First-principles data

β-Si3N4(0001) covered with NH2 (6.0 nm⁻²) and NH (6.0 nm⁻²), band of the antisymmetric N-H stretch of weakly hydrogen-bonded NH2 bonded to Si (6 modes per cell) at the reacting site before the step N-H* + HfBr4 → N-HfBr3* + HBr, 1.5 nm² cell | DFT (PBEsol) (remark: not checked against measurements; rough, from few k-points) | infrared intensity (per cell, summed over both in-plane directions): 210 km/mol
gas-phase ion-pair formation e⁻ + VHEt3 → VHEt2⁺ (rearranged) + C2H5⁻ + e⁻ | B2GP-PLYP-D3(BJ)//ωB97X-D3(BJ) (remark: not checked against measurements; a ground state's spin is unsure) | thermochemical threshold energy at 0 K: 8.83 eV
baddeleyite (ZrO2), (O_i–Si_Zr) defect complex, charge +1, spin 1/2, about C1 symmetry, nucleus: Zr with 7 O at 2.06 to 2.25 Å, 3.01 Å from the atom with the most spin | PBEsol on HSE06 geometries | net spin on the atom (in its Voronoi cell): 0.003 electrons
Si-Si bond cleavage in SiF3-SiH(SiH3)2 (a cluster model of silicon) by F⁻ in aqueous solution, 3 further explicit waters, etchant at 1 mol/L, an alternative to the lowest path found, associative path | DLPNO-CCSD(T)/CBS//B3LYP-D4 plus ωB97M-V/SMD solvation (remark: this method missed its lab check; rough, as a constrained structure stands in for a saddle) | Gibbs energy barrier at 25 °C (largest rise from the reactants or any minimum reached first): 67.6 kJ/mol
clean (110) InP, reaction As4(g) → As4* (adsorption of a growth species), 1.47 nm² cell | r2SCAN+rVV10 | change in the cell's outward dipole (with the molecule adsorbed, from the slab before adsorption): 0.20 e Å
adsorbate-free Mo(110), band of the C-H stretch of CH3 bonded to C (one mode per cell) at the reacting site after the step Pt(MeCp)Me3 → Pt(MeCp)Me2* + Me*, 1.1 nm² cell | rev-vdW-DF2 (remark: such values missed their lab check in r2SCAN+rVV10; other bonds also changed, which the equation doesn't show; the product may have lower forms) | harmonic wavenumber: 2958 cm-1
As substituting for Ga near the interface of HfO2 on GaAs(110), 1.1 Å into the GaAs from interface 2, the lower (110) face of GaAs against HfO2, at a site bonded to 3 As + 1 O | HSE06 hybrid DFT (remark: one site in one model) | net spin moment (charge state -1): 1 μB | length of the As atom's shortest bond, to As (charge state -1): 2.426 Å | intrinsic atomic orbital (IAO) charge of the As atom (charge state -1): -0.07 e | largest Hirshfeld spin of one atom, on As (charge state -1): 0.34 μB
rutile SnO2 (P42/mnm), Zn_Sn defect, net spin 3 μB at charge +1 and 2 μB at charge 0 | HISS (remark: the same atoms are lower as another defect) | mass-weighted displacement ΔQ between the charge states (+1/0): 3.59 amu^½ Å | largest displacement of an atom between the charge states (+1/0): 0.29 Å